Calculations on face-centered cubic Au(111)/marcasite-type OsSb₂(010) with r2SCAN+rVV10 with HSE06 band edges (remark: this method failed a lab check: a barrier's change between two metals on one substrate) yield a barrier height ΦBn of 0.0654 eV and a barrier height ΦBp of 0.820 eV.
Calculations on a BaZrO₃/Ba₀.₅Sr₀.₅ZrO₃ heterostructure, strained to LaLuO₃ (001) with a dielectric-dependent hybrid with spin–orbit coupling (remark: this method failed a lab check: barrier for electrons) yield a conduction band offset ΔEc (positive if lower in the first layer) of 0.207 eV.